{"compound": "trigonal antimony triiodide", "system": "lead atom occupying an antimony lattice site, sublattice concentration 1/8", "method": "r2SCAN+D3(BJ)", "substitutional energy [eV]": -0.2}
{"compound": "B2 Mo5 Si1", "space_group": "Fmmm, No. 69", "system": "phosphorus atom occupying a boron lattice site, sublattice concentration 1/8", "method": "GGA-PBEsol", "substitutional energy [eV]": 0.3}
{"compound": "C2 Si1 Ti1", "space_group": "R3m, No. 160", "system": "phosphorus atom occupying a carbon lattice site (next to 1 Si and 3 Ti), sublattice concentration 1/14", "method": "PET-OMat-S (machine-learned potential)", "substitutional energy [eV]": 0.2}
{"compound": "Ge1 Si14 Sn1", "space_group": "P-42m, No. 111", "system": "gallium atom occupying a silicon lattice site (site 1 of 5), sublattice concentration 1/28", "method": "GGA-PBE", "substitutional energy [eV]": 0.5}
{"compound": "Co1 Ni3 Si4", "space_group": "Pm, No. 6", "system": "iron atom occupying a cobalt lattice site, biaxially strained by +2% in the ordered crystal's own (100) plane, 1 out of 4", "method": "LDA", "remark": "doubtful: it includes the strain energy of another functional's geometry", "substitutional energy [eV]": 0.3}
{"compound": "Fe2AlO4 spinel", "space_group": "Fd-3m", "system": "Pb substituting for Al, 1 in 4", "method": "GGA-PBE", "remark": "doubtful: it includes the strain energy of another functional's geometry", "substitutional energy [eV]": 5.8}
{"compound": "TiNbGe4", "space_group": "C2", "system": "Mg substituting for Ti, 1 in 5", "method": "GGA-PBE", "substitutional energy [eV]": 1.6}
{"compound": "InGaAlSb3", "space_group": "Pmm2", "system": "Se substituting for Sb (site 4 of 6), 1 in 12", "method": "LDA", "remark": "doubtful: it includes the strain energy of another functional's geometry", "substitutional energy [eV]": -0.2}
{"compound": "calcite-type gallium borate", "space_group": "R-3c, No. 167", "system": "beryllium atom occupying a boron lattice site, sublattice concentration 1/8", "method": "r²SCAN", "substitutional energy [eV]": 2.7}
{"compound": "C15 NbCr2", "space_group": "Fd-3m", "system": "W substituting for Cr, 1 in 16", "method": "LDA", "remark": "doubtful: it includes the strain energy of another functional's geometry", "substitutional energy [eV]": 0.3}
{"compound": "Hf4C3N", "space_group": "Pm-3m", "system": "Ta substituting for Hf (next to 6 C), 1 in 16", "method": "GGA-PBEsol", "remark": "doubtful: it includes the strain energy of another functional's geometry", "substitutional energy [eV]": 0.5}
{"compound": "lutetium arsenate (LuAsO4)", "space_group": "I4_1/amd, No. 141", "system": "molybdenum atom occupying an arsenic lattice site, sublattice concentration 1/8", "method": "GGA-PBE", "remark": "doubtful: it includes the strain energy of another functional's geometry", "substitutional energy [eV]": -2.2}
{"compound": "Cd1 K1 Sb1", "space_group": "P4/nmm, No. 129", "system": "sulfur atom occupying an antimony lattice site, sublattice concentration 1/8", "method": "r²SCAN", "substitutional energy [eV]": -0.4}
{"compound": "Mo2 S1 Te3", "space_group": "P-3m1, No. 164", "system": "niobium atom occupying a molybdenum lattice site (next to 6 Te), sublattice concentration 1/12", "method": "SevenNet-0 (machine-learned potential)", "remark": "doubtful: it includes the strain energy of another functional's geometry", "substitutional energy [eV]": -0.5}
{"compound": "Cl4 Co1 Li2", "space_group": "Cmmm, No. 65", "system": "antimony atom occupying a cobalt lattice site, sublattice concentration 1/4", "method": "GGA-PBEsol", "remark": "doubtful: the cells may be in different spin or electronic states, so their differences needn't come from the stated change", "substitutional energy [eV]": -0.4}
{"compound": "As1 I1 Mg2", "space_group": "P3m1, No. 156", "system": "aluminum atom occupying a magnesium lattice site (3-fold site), biaxially strained by -0.75% in the ordered crystal's own (0001) plane, 1 out of 18", "method": "GGA-PBE", "remark": "doubtful: it includes the strain energy of another functional's geometry", "substitutional energy [eV]": 1.1}